Simulation summary

1. chalcopyrite CdSnAs2, under biaxial strain of +3% in the (001) plane: AM05 energy difference ΔE with respect to the unstrained lattice 9.422 meV/atom, half-trace of the in-plane stress tensor (compression negative) 1.864 GPa